Simulation summary

| crystal | symmetry | theory | remark | surface energy [J/m2] |
|---|---|---|---|---|
| monoclinic Tl3CdICl4 (100) | C2/m | r2SCAN+rVV10 | - | 0.17 |
| triclinic Mg5Nb4O15 (013) | P1 | r²SCAN | - | 1.10 |
| hexagonal Ti3O (20-23) | P6_3/mmc | r²SCAN | - | 2.16 |
| cubic Ta2O5 (110) | Fm-3m | r²SCAN | may be polar | 0.68 |
| triclinic Hf7WO16 (010) | P1 | r²SCAN | may be polar | 1.45 |
| orthorhombic SrAu2SnSe4 (021) | C222_1 | r²SCAN | may be polar | 0.36 |
| monoclinic ZnBe4Se4S (102) | P2_1 | r2SCAN+rVV10 | - | 0.64 |
| monoclinic RhPt3Sb4 (011) | P2/m | r²SCAN | - | 0.70 |